Within DFT (PBEsol), Al replacing Ni at an asymmetric grain boundary of CsCl-type NiAl (Σ = 75, boundary planes (3 -4 0) and (2 -11 10), misorientation angle 52.2°) (most stable configuration found, antisite areal density 3.25 nm⁻²) (remark: not checked against measurements) is found to have an avg. segregation energy per anti-site atom (ref. substitutional site in bulk NiAl, negative = attractive) of -1.37 eV.